Computed values

a Σ19(116) grain boundary in Cu with C in hole 1 and C in hole 3 and C for its roomy atom
functional: r2SCAN
energy of segregation per defect: -1.03 eV
grain boundary formation energy: -0.45 J/m²
grain boundary expansion: 0.752 Å
area-specific resistance: 0.6326 fΩ m²

a (21-30) grain boundary in Ru with S in hole 1
functional: r2SCAN
energy of segregation per defect: -2.77 eV
grain boundary formation energy: 0.42 J/m²
grain boundary expansion: 0.578 Å
area-specific resistance: 0.8705 fΩ m²

Mo Σ3(112) GB + S (interstitial, site 3)
functional: PET-MAD (a learned potential)
energy of segregation per defect: -1.21 eV
grain boundary formation energy: -1.00 J/m²
grain boundary expansion: 1.05 Å

Σ = 5 (210) molybdenum grain boundary with carbon segregated to the tight substitutional site
functional: PET-MAD (a learned potential)
energy of segregation per defect: -2.16 eV
grain boundary formation energy: 0.389 J/m²
grain boundary expansion: 0.416 Å

(112̄1) ruthenium grain boundary decorated with oxygen in interstice 1 and carbon in interstice 3
functional: PET-MAD (a learned potential)
energy of segregation per defect: -0.188 eV
grain boundary expansion: 0.691 Å

5-fold supercell of the (101̄1) grain boundary in ruthenium containing a monovacancy at the compressed site
functional: PET-MAD (a learned potential)
energy of segregation per defect: -0.463 eV
grain boundary formation energy: 0.827 J/m²
grain boundary expansion: 0.193 Å

S-doped Cu Σ9(221) grain boundary (interstitial site 3)
functional: PET-MAD (a learned potential)
energy of segregation per defect: -0.0857 eV
grain boundary expansion: 0.973 Å

Σ = 3 (112) boundary in molybdenum with one atom removed from its spacious site and another from its crowded site (4-fold cell)
functional: PET-MAD (a learned potential)
energy of segregation per defect: -0.0459 eV
grain boundary formation energy: 2.30 J/m²
grain boundary expansion: 0.507 Å